r2SCAN+rVV10 run on model SiOCH: methylated a-SiO2, 2.8 Si-CH3 nm⁻², 1.4 OH nm⁻², reaction O-H* + SiH3Cl → O-SiH3* + HCl, 1.45 nm² surface unit cell (remark: one patch of a glass that a learned potential made; the slab may have a lower form) finished: Si-O distance of the bond formed in the reaction, in the product geometry = 1.64 angstrom